DFT results

crystal	case	theory	remark	result
an N vacancy near the interface of Si3N4 on the polar faces of GaN	3.4 Å into the amorphous Si3N4 from interface 1, the Ga face, (0001), of GaN against Si3N4	DFT-HSE06	one site in one model; this method missed its lab check	+1/0 trap level above the GaN valence band edge 2.74 eV; 0/-1 trap level above the GaN valence band edge 3.13 eV
interstitial H near the interface of Al2SiO5 on GaN(0001)	2.5 Å into the amorphous Al2SiO5 from interface 1, the Ga face, (0001), of GaN against Al2SiO5, bonded to 1 O at charge +1, bonded to 1 Al + 1 Si at charge -1	DFT-r2SCAN	one site in one model; a metastable level in HSE06; includes a wider rearrangement of the stack; the same calculation in HSE06 missed its lab check	0/-1 trap level above the GaN valence band edge 0.64 eV
germanium on the gallium site near the interface of SiO₂ on polar-face GaN	SiO₂/GaN interface 1, gallium-polar (0001) orientation of the GaN, 3.2 Å into the GaN	DFT-HSE06	one site in one model; this method missed its lab check	+1/0 trap level above the GaN valence band edge 2.93 eV